Computed values

| compound | case | method | remark | vertical charge transition level (-1 → 0, at the charge--1 geometry) above the valence band edge of orthorhombic HfO₂ [eV] | energy gained by relaxing the defect in charge state 0 from the geometry of charge state -1 [eV] | 1D configuration coordinate offset ΔQ, charge states 0/-1 [amu^½ Å] |
|---|---|---|---|---|---|---|
| O interstitial (O_i) near the interface, o-HfO₂(100) on a-SiO₂ | 0.1 Å into the orthorhombic HfO2 from interface 1, bonded to 4 Hf at charge +1, bonded to 3 Hf at charge -2 | hybrid DFT (HSE06) | one site in one model; a metastable level; the defect moves or rebonds away from this site; its depth differs with its charge; this method missed its lab check; includes rebonding | 0.16 | 3.27 | 16.4 |